crystal  symmetry  functional  ratio of bulk modulus to shear modulus  longitudinal speed of sound [km s⁻¹]  vt [km s⁻¹]  average sound speed v_avg [km s⁻¹]  Debye temperature [K]  lower limit of lattice thermal conductivity [W/m·K]
Sr2SmSbO6  P21/c  r2SCAN  1.96  6.16  3.39  3.78  462  1.2